We ran r2SCAN+rVV10 on the GaAs(110) surface carrying 13.3 adsorbed hydrogen atoms per nm², with no adsorbates beforehand (in-plane supercell area: 1.35 nm2) (remark: a rebuilt layer, which a real surface needn't reach; from a provisional projection) and found that its ⟨ICOHP⟩ of intact Ga–As back bonds before modification (lifted surface Ga bearing 2 added H) is -5.55 eV and its mean post-modification ICOHP of the unbroken back bonds to arsenic for a lifted surface gallium atom bonded to 2 of the added hydrogen atoms is -4.37 eV.